First-principles data

The reaction N-H* + Zr(NMe2)4 → N-Zr(NMe2)3* + HNMe2 (first ligand exchange) on SiO₂(101) (α-cristobalite, 4.9 NH₂/nm²) (1.63 nm² cell) was studied in transition-state theory on HSE06-D3(BJ)//r2SCAN+rVV10 (remark: r2SCAN+rVV10 missed its lab check on barriers; the products lie above the transition state; the surface is metastable, as it has a lower form), where its log10 of the rate constant of crossing the barrier in s⁻¹ (from the adsorbed state, 100 °C) equals 8.3, its log10 of the rate constant of crossing the barrier in s⁻¹ (from the adsorbed state, 200 °C) equals 9.3, its log10 of the rate constant of crossing the barrier in s⁻¹ (from the adsorbed state, 300 °C) equals 10.0 and its log10 of the rate constant of crossing the barrier in s⁻¹ (from the adsorbed state, 400 °C) equals 10.4.
The etch step (*Ge)2(*SiH)GeF + HF(g) + H2O(g) → (*Ge)2GeF2 + *SiH2 + H2O(g) (HF breaking the Ge-Si dimer bond, with H2O as the proton's relay) on Si₀.₅Ge₀.₅(100)-(2×1) with one H per dimer atom (1.22 nm² cell) was studied in transition-state theory on HSE06-D3(BJ)//r2SCAN+rVV10 (remark: r2SCAN+rVV10 missed its lab check on barriers; one random arrangement of the alloy), where its log10 of the rate constant of crossing the barrier in s⁻¹ (from the adsorbed state, 25 °C) equals -13.1, its log10 of the rate constant of crossing the barrier in s⁻¹ (from the adsorbed state, 250 °C) equals -2.5 and its log10 of the rate constant of crossing the barrier in s⁻¹ (from the adsorbed state, 600 °C) equals 3.2.